Simulation summary

MACE-MPA-0 (machine-learned potential) predicts that orthorhombic S5Ta2 in Pmmn (remark: doubtful: it relaxed to a cell whose proportions differ from the given one's by over 8%) has a volume of 30 Å³/atom.